Simulation summary

Task: estimate the HSE06 result for a vacancy of N in beta-Si3N4 in P63/m (charge -2, spin 1/2, on the N site with 3 Si at a mean 1.74 Å, about Cs symmetry, nucleus: Si with 3 N at 1.83 to 1.91 Å and 2 Si at 2.47 Å, with the most spin) (remark: the isotropic part lacks core polarization).
Answer: isotropic part of the ²⁹Si hyperfine tensor -541 MHz and ²⁹Si dipolar hyperfine coupling T (A∥ = a$_{iso}$ + 2T) -16.9 MHz

Task: estimate the HSE06 on r2SCAN+rVV10 geometries result for a vdW stack of 4 MoS$_2$ monolayers in an AbA/BcB/CbC/AcA arrangement (stacking listed bottom to top, anions in uppercase) (remark: not checked against measurements).
Answer: layer 1 contribution to the CBM (layers counted from the bottom) 50 %, layer 2 contribution to the CBM (layers counted from the bottom) 0.00 %, layer 3 contribution to the CBM (layers counted from the bottom) 0.00 % and layer 4 contribution to the CBM (layers counted from the bottom) 50 %

Q: What does binary-encounter-Bethe (BEB) theory on Hartree-Fock orbitals with an ωB97M-V threshold give for gaseous Hf(SH)3 (name: tris(sulfanyl)hafnium) (remark: not checked against measurements; Hartree-Fock's electronic state may differ from DFT's)?
A: The σ$_{ion}$ (total, electron impact, 8 eV) is 0.105 Å², the σ$_{ion}$ (total, electron impact, 10 eV) is 0.422 Å², the σ$_{ion}$ (total, electron impact, 12 eV) is 1.38 Å², the σ$_{ion}$ (total, electron impact, 15 eV) is 3.95 Å², the σ$_{ion}$ (total, electron impact, 20 eV) is 8.16 Å² and the σ$_{ion}$ (total, electron impact, 30 eV) is 12.9 Å².

Q: What does r2SCAN give for Ru in Fm-3m (in tension along [111], other stresses relaxed) (remark: past the first instability in r2SCAN)?
A: The min. phonon freq. (5% tensile strain, small-supercell q-points, excl. Γ acoustic modes, imaginary if < 0) is -2.26 THz, the min. phonon freq. (10% tensile strain, small-supercell q-points, excl. Γ acoustic modes, imaginary if < 0) is -4.38 THz and the min. phonon freq. (15% tensile strain, small-supercell q-points, excl. Γ acoustic modes, imaginary if < 0) is -5.34 THz.

Q: What does r2SCAN give for a Ga atom (bonded to 4 O; 4.00 Å from the defect) at interstitial H (charge -1; as H on metal; nearest metals Zn at 1.6 Å, In at 2.0 Å, Zn at 3.2 Å, Zn at 3.3 Å and In at 3.7 Å) in reduced-density amorphous InGaZnO$_4$ (ρ = 5.53 g cm⁻³) (remark: not checked against measurements; a learned potential made the glass; usually not the lowest form at this charge; without the cell's charged background, about 0.2 eV higher per unit of positive charge; with the core hole its sign may differ)?
A: The initial-state gallium 1s core-electron binding energy minus its mean value in the film without defects is 0.09 eV and the initial-state Ga 1s core-level binding energy shift relative to the same atom in the defect-free structure is -0.06 eV.

Q: What does r2SCAN+rVV10 give for antipolar orthorhombic (Pbca) HfO2 (clamped to the polar phase's (011) plane at -2% biaxial strain, in its own lowest orientation)?
A: The cell volume normalised by the number of cation sites is 32.23 Å3 and the σ$_{in}$-plane, mean (+ tensile, − compressive) is -8.3 GPa.

Q: What does PBE0-D3(BJ)//ωB97X-D3(BJ) give for PtH(g) + e⁻ → Pt⁻(g) + H(g) (remark: not checked against measurements)?
A: The E$_{th}$ (thermochemical, 0 K) is 1.49 eV.

Q: What does r2SCAN+rVV10 give for Ba-substituted perovskite SrTiO$_3$ (4 Ba on Sr sites per 8 formula units) (one quasi-random cell, (001) film at -3% biaxial strain, space group P42mc, pseudocubic axes a ≤ b) (remark: not checked against measurements; for one orientation of the dopants; omits the quantum motion that keeps real SrTiO3 non-polar; includes local shifts around the defects)?
A: The mean polar off-centring of titanium along the a axis is 0.000 Å, the mean polar off-centring of titanium along the b axis is 0.000 Å and the average c-axis polar displacement of titanium atoms is 0.230 Å.

Q: What does LC-ωPBE-D3(BJ)/SMD//B3LYP-D4 give for the reaction of HBr with GeH$_2$(OH)–SGeH$_3$ (model compound for GeS$_2$) that cleaves the Ge–S linkage in aqueous solution (3 additional explicit water molecules, 1 M preassociated etchant, direct pathway without adduct formation) (remark: this method missed its lab check)?
A: The Gibbs energy of activation at 25 °C taken as the largest increase from the reactants or any preceding minimum is 72.4 kJ/mol and the log10 of the per-bond transition state theory rate in s⁻¹ at 25 °C with 1 M preformed etchant complex is 0.1.

Task: estimate the HSE06-D3(BJ)//r2SCAN+rVV10 result for the reaction O-SiMe3* + H2O → O-H* + SiMe3(OH) (inhibitor's displacement; following O-H* + SiMe3(NMe2) → O-SiMe3* + HNMe2; the grafted Si is bonded to one O of the surface) on α-cristobalite SiO$_2$(101) with 4.9 single Si-OH groups per nm² (1.63 nm² surface cell) (remark: not checked against measurements).
Answer: energy barrier measured from the adsorbed state 1.82 eV, apparent barrier referenced to separated reactants 1.14 eV and activation energy of the reverse reaction starting from the adsorbed products 1.46 eV

Task: estimate the r2SCAN result for InGaZnO$_4$:Y (R3m, 25% substitution on the Ga site, [Y] = 3.1×10²¹ cm⁻³) (Ga/Zn layer-ordered crystal, periodic neutral dopants, pristine r2SCAN cell, no SOC) (remark: not checked against measurements).
Answer: v$_{doped}$/v$_{undoped}$ (conduction band velocity, supercell folding corrected, at the filling level for one electron per dopant) 1.05, retained spectral weight (unfolded conduction band, at the level for 1 electron/dopant) 85 %, Y-derived fraction of the conduction band (CB) at the nominal Fermi level for one electron per impurity 2.9 % and projected weight of the undoped conduction band on the atom to be replaced, at the level one electron per dopant would reach 4.3 %

Task: estimate the ωB97M-V//ωB97X-D3(BJ) result for the gas-phase EI fragmentation InCl$_2$(OCH$_2$CF$_3$) + e⁻ → [InCl(OCH$_2$CF$_3$)]⁺ + Cl + 2e⁻ (remark: not checked against measurements).
Answer: E$_{th}$ (thermochemical, 0 K) 11.45 eV

Task: estimate the harmonic transition-state theory on r2SCAN+rVV10//rev-vdW-DF2 result for the surface reaction CH$_2$NC(CH$_3$)NC_ads → CHNC(CH$_3$)NC_ads + H_ads on CoSi(100), Co/Si termination (remark: the same calculation in rev-vdW-DF2 missed its lab check on barriers; the slab's lower magnetic state isn't used).
Answer: log10 of the forward rate constant in s⁻¹ at 200 °C 5.4, log10 of the forward rate constant in s⁻¹ at 300 °C 6.7, log10 of the forward rate constant in s⁻¹ at 400 °C 7.6 and log10 k$_b$ (s⁻¹ per site, unit coverages) at 300 °C 8.7

Task: estimate the rev-vdW-DF2//r2SCAN+rVV10 result for the reaction Zr* + 4 F* + 2 Al(CH3)3(g) → Zr vacancy + ZrF2(CH3)2(g) + 2 AlF(CH3)2(g) at a top Zr atom (originally bonded to 6 F) on (-111)-oriented β-ZrF$_4$ surface (1.80 nm² surface cell) (remark: r2SCAN+rVV10 missed its lab check on which materials etch).
Answer: overall reaction energy per atom removed 2.59 eV

Q: What does r2SCAN+rVV10 give for layered hexagonal (held flat) AlN with Mg on 12.5% of the cation sites and Mo on 4.17% of the cation sites (stress-free, one quasi-random Al40Mg6Mo2N48 cell)?
A: The effective number of nearest neighbors of N is 4.5 and the mean bond length around N is 1.957 Å.

Q: What does r2SCAN on r2SCAN+rVV10 geometries give for an F atom (bonded to W; one of 4 alike) of intact adsorbed WF6 on Mo(110), with half a layer of O in threefold hollows (2×1) (coverage 0.89 per nm²)?
A: The ground-state q$_{Bader}$(F) is -0.59 e, the F Bader charge (core-hole state, incl. hole charge) is 0.03 e, the adsorbate Bader electron gain in the core-hole state (overstates charge transfer) is 0.72 and the max–min spread in initial-state F 1s chemical shifts among like atoms is 0.31 eV.

Task: estimate the HSE06 result for Co on Mo's site in free-standing monolayer 2H-MoSe2 (remark: a hybrid suits the metal reservoir poorly; not checked against measurements).
Answer: formation enthalpy of the neutral defect with respect to hcp Co and bcc Mo 3.80 eV

Q: What does binary-encounter-Bethe (BEB) theory on Hartree-Fock orbitals with an ωB97M-V threshold give for gaseous AsH(OMe) (name: hydrido(methoxo)arsenic) (remark: not checked against measurements)?
A: The σ$_{ion}$ (total, electron impact, 70 eV) is 8.37 Å², the σ$_{ion}$ (total, electron impact, 100 eV) is 8.10 Å², the σ$_{ion}$ (total, electron impact, 200 eV) is 6.38 Å², the σ$_{ion}$ (total, electron impact, 500 eV) is 3.73 Å² and the σ$_{ion}$ (total, electron impact, 1000 eV) is 2.25 Å².

Q: What does r2SCAN+rVV10 give for wz-Al$_{0.67}$Sc$_{0.33}$N with Ti and compensating vacancies on 18.8% and 6.25% of the cation lattice sites, respectively (no applied stress, one SQS realization with cell contents Al$_{20}$Sc$_{16}$Ti$_9$N$_{48}$)?
A: The cell volume normalised by the number of cation sites is 22.75 Å3, the unit-cell c/a ratio is 1.301 and the mean internal coordinate u is 0.4657.

Q: What does r2SCAN ΔSCF on r2SCAN+rVV10 geometries give for a surface Al atom (bonded to F and 3 O, and to 2 F of the adsorbate; 3.4 Å below the adsorbate-free surface's top heavy atom) beside intact adsorbed WF6 on am-Al$_2$O$_3$ with a surface F concentration of 7.2 at./nm² (surface coverage 0.90 nm⁻²) (remark: its lab check passed, but had no case like this; one small patch, and a learned potential made the glass; the surface is metastable, as it has a lower form; a bond of the surface opens)?
A: The Al 2p3/2 CLS relative to the substrate component is 0.36 eV, the Al 2p3/2 initial-state shift vs. the substrate line is 0.22 eV and the core-hole screening contribution to the Al 2p3/2 BE shift relative to the substrate signal is 0.14 eV.

Task: estimate the rev-vdW-DF2 result for the reaction Ru(EtCp)2(g) + SiH4(g) → RuSi(s) + 2 cyclo[C(CHCH3)CHCHCHCH](g) + 3 H2(g) (remark: this method missed its lab check, putting depositions too far uphill).
Answer: ΔE$_{rxn}$ (electronic) 1.04 eV, ΔG at 200 °C with each gas at 1 bar -1.41 eV, ΔG at 300 °C with each gas at 1 bar -1.85 eV and ΔG at 400 °C with each gas at 1 bar -2.29 eV

Task: estimate the LAK on r2SCAN geometries result for 3C-SiC:Sb (F-43m, 0.926% of Si sites, [Sb] = 4.5×10²⁰ cm⁻³) (non-SOC calculation, ordered array of neutral impurities, host at its undoped r2SCAN lattice constants) (remark: the same calculation in HSE06 missed its lab check).
Answer: calculated band gap change of the undoped host at the same electron concentration in a jellium background -0.015 eV, optical mass m$_{opt}$ with the donors replaced by host atoms and jellium at the same free-electron count 0.336 m_e and bare plasma energy of the jellium-doped host at the same electron density 1.36 eV

Q: What does ωB97M-V//ωB97X-D3(BJ) give for the MoO$_2$F + Cl⁻ channel of DEA to gaseous MoO$_2$FCl (remark: not checked against measurements)?
A: The E$_{th}$ (thermochemical, 0 K) is 0.57 eV.

Q: What does r2SCAN+rVV10 give for tetragonal (P42/nmc) HfO2 with Ti on 12.5% of the cation sites (clamped to the polar phase's (001) plane at 0% biaxial strain, in its own lowest orientation, one quasi-random Hf28Ti4O64 cell) (remark: the tetragonal cell is distorted, and is tetragonal only on average)?
A: The effective number of nearest neighbors of Ti is 4.7, the mean bond length around Ti is 1.907 Å, the effective number of nearest neighbors of Hf is 6.5, the mean bond length around Hf is 2.118 Å, the effective number of nearest neighbors of O is 3.1 and the mean bond length around O is 2.087 Å.